DFT results

Q: What does ωB97M(2)//PBE0-D3(BJ) give for the gas-phase reaction Mn(C5Me5)2 → Mn(C5Me5) + C5Me5 (remark: not checked against measurements; the functionals disagree widely; far from the other functionals)?
A: The enthalpy of bond dissociation at 298 K is 438.1 kJ/mol.

Task: estimate the binary-encounter-Bethe (BEB) theory on Hartree-Fock orbitals with an ωB97M-V threshold result for gaseous SnH2(SiH3) (name: dihydrido(silyl)tin) (remark: not checked against measurements).
Answer: total electron-impact ionization cross section at 50 eV 9.75 Å², total electron-impact ionization cross section at 70 eV 9.54 Å², total electron-impact ionization cross section at 100 eV 8.65 Å², total electron-impact ionization cross section at 200 eV 6.21 Å², total electron-impact ionization cross section at 500 eV 3.37 Å² and total electron-impact ionization cross section at 1000 eV 1.98 Å²